Q: What does DFT-r2SCAN give for a (010)-oriented In2AlGaP4 surface (Cm) (8.1 Å film)?
A: The surface energy per unit area is 0.8 J/m².

Q: What does MACE-MPA-0 (machine-learned potential) give for the (100) surface of Ru3Pt (Imm2) (5.4 Å film)?
A: The surface energy per unit area is 2.7 J/m².

Task: estimate the RPBE result for a (001)-oriented rock-salt HfN surface (13.6 Å film) (remark: doubtful: it includes the strain energy of another functional's geometry).
Answer: surface energy per unit area 1.3 J/m²

Q: What does PET-MAD-S 1.6 (machine-learned potential) give for the (101) surface of BaCu2As2 (I4/mmm) (7.9 Å film)?
A: The surface energy per unit area is 0.7 J/m².

Q: What does DFT-PBEsol give for a (001)-oriented rock-salt PbTe surface (9.7 Å film)?
A: The surface energy per unit area is 0.3 J/m².

Q: What does PBE+D3 give for a (110)-oriented Rb4HCl3 surface (P4/mmm) (16.2 Å film) (remark: doubtful: it includes the strain energy of another functional's geometry)?
A: The surface energy per unit area is 0.2 J/m².

Q: What does MS2 give for the (110) surface of CuZr2 (I4/mmm) (6.8 Å film) (remark: doubtful: it includes the strain energy of another functional's geometry)?
A: The surface energy per unit area is 1.9 J/m².

Task: estimate the DFT (LDA) result for a (11-20)-oriented K2PdC2 surface (P-3m1) (5.2 Å film).
Answer: surface energy per unit area 0.4 J/m²

Task: estimate the DFT-PBE result for the (100) surface of PbSiGe2 (Pmn21) (8.4 Å film).
Answer: surface energy per unit area 0.7 J/m²

Task: estimate the MACE-MPA-0 (machine-learned potential) result for a (10-10)-oriented PbSnS2 surface (R-3m) (6.0 Å film).
Answer: surface energy per unit area 0.3 J/m²

Q: What does SevenNet-0 (machine-learned potential) give for a (001)-oriented monoclinic ZrO2 surface (P2_1/c) (5.2 Å film)?
A: The surface energy per unit area is 1.0 J/m².
In experiments on ZrO2 (monoclinic, P21/c), the mean surface energy is 1.9 J/m² (surface enthalpy, derived from experimental data).

Task: estimate the DFT-PBEsol result for a (11-20)-oriented CdHgZn3S5 surface (R3m) (7.8 Å film).
Answer: surface energy per unit area 0.3 J/m²

Q: What does MEAM (force field) give for a (111)-oriented fcc Ni surface (4.1 Å film)?
A: The surface energy per unit area is 1.6 J/m².
Experimentally, Ni (Fm-3m) has a mean surface energy of 1.81 J/m² (solid-vapor, at the melting point).

Task: estimate the PBE+D3(BJ) result for the (110) surface of NaLiO4 (P2/m) (5.1 Å film) (remark: doubtful: it includes the strain energy of another functional's geometry).
Answer: surface energy per unit area 0.4 J/m²

Q: What does PET-MAD-S 1.6+D3(BJ) (machine-learned potential) give for a (110)-oriented ZB GaAs surface (22.0 Å film)?
A: The surface energy per unit area is 0.8 J/m².
Experimentally, the (110) surface of GaAs (F-43m) has a surface energy of 0.86 J/m² (zinc-blende, (110) face).

Task: estimate the CHGNet 0.3.0 (machine-learned potential) result for a (110)-oriented Hf surface (Fm-3m) (14.0 Å film).
Answer: surface energy per unit area 1.5 J/m²

Q: What does rigid-ion Morse (force field) give for a (100)-oriented MgSiO3 surface (C2/m) (10.4 Å film)?
A: The surface energy per unit area is 1.2 J/m².

Q: What does revPBE give for a (001)-oriented η-AuSn4 surface (Ccce) (6.7 Å film)?
A: The surface energy per unit area is 0.4 J/m².

Q: What does DFT-PBE give for a (11-20)-oriented WC-type NbN surface (P-6m2) (5.9 Å film) (remark: doubtful: it includes the strain energy of another functional's geometry)?
A: The surface energy per unit area is 3.0 J/m².

Task: estimate the DFT-PBEsol result for a (100)-oriented orthorhombic Cu2GeSe3 surface (8.0 Å film).
Answer: surface energy per unit area 0.4 J/m²

Task: estimate the optB88-vdW result for a (100)-oriented PtNiGe2 surface (Pmn2_1) (3.7 Å film) (remark: doubtful: it includes the strain energy of another functional's geometry).
Answer: surface energy per unit area 1.0 J/m²

Task: estimate the rigid-ion Morse (force field) result for a (100)-oriented TiSiO4 surface (Cmmm) (15.7 Å film).
Answer: surface energy per unit area 2.0 J/m²

Task: estimate the RPBE result for a (010)-oriented TaNbSe3 surface (P2_1/m) (6.9 Å film) (remark: doubtful: it includes the strain energy of another functional's geometry).
Answer: surface energy per unit area 0.6 J/m²

Task: estimate the r2SCAN+D3(BJ) result for the (001) surface of RbBiO2 (C2/c) (12.6 Å film).
Answer: surface energy per unit area 0.5 J/m²

Q: What does MACE-MPA-0 (machine-learned potential) give for a (11-20)-oriented CoCuSn2 surface (P-3m1) (7.9 Å film)?
A: The surface energy per unit area is 1.0 J/m².

Task: estimate the DFT-PBEsol result for a (001)-oriented SnGeO4 surface (P2_1/c) (4.9 Å film).
Answer: surface energy per unit area 1.3 J/m²

Task: estimate the RPBE result for a (100)-oriented Ru2Ir surface (Immm) (9.5 Å film) (remark: doubtful: it includes the strain energy of another functional's geometry).
Answer: surface energy per unit area 2.9 J/m²

Q: What does DFT (LDA) give for a (11-20)-oriented VMoN2 surface (P-6m2) (5.7 Å film) (remark: doubtful: it includes the strain energy of another functional's geometry)?
A: The surface energy per unit area is 2.8 J/m².

Task: estimate the DFT-PBE result for a (110)-oriented zinc-blende HgTe surface (14.1 Å film).
Answer: surface energy per unit area 0.1 J/m²

Q: What does DFT-PBE give for the (001) surface of rock-salt AgBr (Fm-3m) (8.8 Å film)?
A: The surface energy per unit area is 0.1 J/m².

Q: What does SCAN give for a (110)-oriented SrB6 surface (Pm-3m) (8.9 Å film) (remark: doubtful: it includes the strain energy of another functional's geometry)?
A: The surface energy per unit area is 3.1 J/m².

Task: estimate the DFT-r2SCAN result for the (11-20) surface of Sc3AlN4 (R-3m) (4.7 Å film) (remark: doubtful: it includes the strain energy of another functional's geometry).
Answer: surface energy per unit area 3.2 J/m²